compound; space group; system; functional; remark; γ_surf [J/m²]
Hf2AlB6; P6/mmm; (10-10) surface, 9.2 Å film; DFT (r2SCAN); -; 3.4
trigonal Cu₂FeAlO₄; P3̄m1; (101̄0)-oriented surface, slab thickness = 9.8 Å; DFT (PBEsol); doubtful: the run may have ended in a false, metastable or unconverged electronic or spin state; 0.9
rhombohedral Al₅PAsSb₃; R3m; (112̄0)-oriented surface, slab thickness = 8.4 Å; DFT (LDA); doubtful: it includes the strain energy of another functional's geometry; 0.7
tetragonal Hf₂MnIn; P4/mmm; (110)-oriented surface, slab thickness = 6.6 Å; DFT (LDA); doubtful: it includes the strain energy of another functional's geometry; 2.1